DFT results

r2SCAN meta-GGA gives a random solid solution of Ba0.5Y0.5Si [Cmcm] a mean atomic volume of 26.3 A^3/atom.
r2SCAN meta-GGA gives a random solid solution of V0.5Ti1.5GeC [P63/mmc] a mean atomic volume of 12.8 A^3/atom.
r2SCAN meta-GGA predicts that a random solid solution of Mo1.5Nb1.5B2 [P4/mbm] has a mean atomic volume of 12.0 A^3/atom.
r2SCAN meta-GGA predicts that rhombohedral Gd3YO6 [R-3] has a mean atomic volume of 15.6 A^3/atom.
r2SCAN+rVV10 gives RhI2Cl [C2/m] a mean atomic volume of 29.6 A^3/atom.
r2SCAN+rVV10 gives a random alloy of Ti0.9Zr0.1S3 [P21/m] a mean atomic volume of 18.9 A^3/atom.
r2SCAN meta-GGA predicts that a random alloy of Bi2O1.875S1.125 [P21/c] (remark: The cell didn't keep the structure that is given, since its atoms moved up to 2.2 Å from their sites, so its values are those of a distorted form) has a mean atomic volume of 21.5 A^3/atom.
r2SCAN+U gives a random solid solution of Cr0.25V0.75O2 [Pmma] a mean atomic volume of 9.9 A^3/atom.
r2SCAN meta-GGA gives a random solid solution of Gd0.5Lu0.5TaO4 [P2/c] a mean atomic volume of 12.2 A^3/atom.
r2SCAN meta-GGA predicts that a random solid solution of Ir0.5Co1.5Al9 [P21/c] has a mean atomic volume of 15.1 A^3/atom.
r2SCAN+rVV10 predicts that Zn5Te4Se [P3m1] has a mean atomic volume of 27.0 A^3/atom.
r2SCAN meta-GGA gives orthorhombic BaAu3In3 [Pmmn] a mean atomic volume of 24.3 A^3/atom.
r2SCAN meta-GGA gives a random solid solution of Sr3V0.5P1.5O8 [R-3m] a mean atomic volume of 13.1 A^3/atom.
r2SCAN+U gives a random alloy of Gd0.75Ca0.25TiO3 [Pnma] a mean atomic volume of 11.7 A^3/atom.
r2SCAN+rVV10 predicts that a random solid solution of Al0.508In0.492P [F-43m] has a mean atomic volume of 22.7 A^3/atom.
r2SCAN meta-GGA gives CrPdP [P-62m] a mean atomic volume of 14.2 A^3/atom.